First-principles data

RbC<sub>2</sub>O<sub>2</sub> (space group P4/mmm, tetragonal) by r2SCAN+rVV10 => calculated energy gap 2.58 eV
HfS2 (space group P63mc) by r2SCAN+rVV10 => calculated energy gap 1.42 eV; vs expt.: HfS2 (P-3m1): band gap 1.9 eV
TlInSe<sub>2</sub> (thallium indium selenide) (space group P6<sub>3</sub>/mmc, hexagonal) by r2SCAN+rVV10 => calculated energy gap 0.09 eV; vs expt.: TlInSe2 (I4/mcm): band gap 1.22 eV (single crystal, 300 K, indirect)
CH2ClF (space group P21) by HSE06 hybrid DFT => calculated energy gap 7.70 eV